Calculated properties

r²SCAN on HSE06 geometries run on alpha-quartz SiO2 (space group P3221), C on Si's site next to a vacancy of Si, charge -3, spin 1/2, about C1 symmetry, nucleus: Si with 4 O at 1.58 to 1.65 Å, 3.59 Å from the atom with the most spin (remark: HSE06, which gave the structure, may spread the hole too far) finished: N↑ − N↓ in the atom's Voronoi cell = 0.013 electrons
r²SCAN on HSE06 geometries run on diamond cubic Si (space group Fd-3m), Te on Si's site, charge +1, spin 1/2, about Td symmetry, nucleus: Si with 4 Si at 2.35 to 2.36 Å, 3.64 Å from the atom with the most spin, mean of 12 alike (remark: probably depends on the cell's size; sensitive to the k-mesh) finished: N↑ − N↓ in the atom's Voronoi cell = 0.007 electrons